DFT results

Co3 Fe2 Mn2 (space group R3m, #160) by PBEsol → DOS within ~0.2 eV of EF 1.274 states/eV per atom, spin polarization near the Fermi level -15.30 %, maximum site-projected spin moment 2.172 μB
C6H8N2O2 (space group P21/c, #14), at 1.5 GPa by r²SCAN+D3(BJ) → theoretical direct gap Eg,dir 2.422 eV